Calculated properties

| Formula | Symmetry | System | Functional | Remark | Isotropic ¹³⁹La hyperfine coupling a [MHz] | Axial ¹³⁹La hyperfine coupling b (A∥ = a + 2b) [MHz] |
|---|---|---|---|---|---|---|
| hexagonal La2O3 | P-3m1 | N on O's site next to N on O's site, charge -1, spin 1/2, on the O site with 6 La at a mean 2.73 Å and the O site with 4 La at a mean 2.39 Å, about Cs symmetry, nucleus: La with 2 N at 2.34 to 2.78 Å and 5 O at 2.37 to 2.83 Å, 2.78 Å from the atom with the most spin, mean of 2 alike | DD-PBE0 on HSE06 geometries | this charge is never the stable one; the isotropic part lacks core polarization | -4.50 | 9.48 |